{"formula": "substitutional rhodium on an tungsten site in a-W36Si14N50", "case": "site-averaged", "xc": "r2SCAN", "remark": "not checked against measurements; a learned potential made the glass; some hops don't start from their lowest state; other atoms move most in some hops; some hops differ from the host atom's; only 2 sites gave a value; sites were chosen for an easy hop of the host's atom", "activation energy of the vacancy hop relative to W's own (barrier difference less binding) [eV]": -0.57}